Computed values

- fluorinated α-Al2O3(0001), with 15.3 F per nm², reaction Al* + F* + HCl(g) → AlCl* + HF(g) at a top Al atom (originally bonded to 3 O and 3 F), 1.37 nm² cell: HSE06-D3(BJ)//r2SCAN+rVV10 (remark: not checked against measurements) reaction energy of the ligand's uptake 0.95 eV
- α-AlF₃ (011̄2) surface with one additional AlF₃ unit on it, reaction AlH2* + F* + H2(g) → AlH3* + HF(g) at the added Al atom (originally bonded to 5 F), cell area 1.92 nm²: r2SCAN+rVV10 (remark: not checked against measurements; a state may be metastable) reaction energy of the ligand's uptake 2.37 eV
- F-covered monoclinic HfO₂(1̄11), 18.3 F atoms/nm², reaction Hf* + PMe3(g) → Hf(PMe3)* at a top Hf atom (originally bonded to already come out onto the surface, 6.3 Å from its site, and has 6 F), on a reconstructed surface, cell area 1.31 nm²: ωB97M-V//r2SCAN+rVV10 (remark: not checked against measurements; a state may be metastable; the surface has many rebuilt forms, and lower ones may exist; the surface is metastable, as it has a lower form) reaction energy of the ligand's uptake -1.72 eV
- HfF₄(100) carrying one additional HfF₄ formula unit, reaction Hf(acac)3* + F* + Hacac(g) → Hf(acac)4* + HF(g) at the added Hf atom (originally bonded to 6 F), cell area 1.52 nm²: r2SCAN+rVV10 (remark: not checked against measurements; a state may be metastable; crowded by its periodic images) reaction energy of the ligand's uptake 0.80 eV